HSE06 hybrid DFT run on tetragonal strontium titanate, Ag dopant on a Ti site (Ag_Ti), charge -2, spin 1/2, about Ci symmetry, nucleus: O with 1 Ti at 1.80 Å, 1 Ag at 2.15 Å and 3 Sr at 2.53 to 2.98 Å, 2.15 Å from the atom with the most spin, mean of 2 alike (remark: some of the distortion may be the host's own) finished: net p spin on the atom (in its PAW sphere) = 0.057 electrons
HSE06 hybrid DFT run on monoclinic hafnium oxide, Ba–N defect pair (Ba_Hf–N_O), charge +2, spin 1/2, on the O site with 3 Hf at a mean 2.08 Å, about C1 symmetry, nucleus: O with 1 N at 1.34 Å, 2 Hf at 2.11 to 2.53 Å and 1 Ba at 2.46 Å, 1.34 Å from the atom with the most spin finished: net p spin on the atom (in its PAW sphere) = 0.104 electrons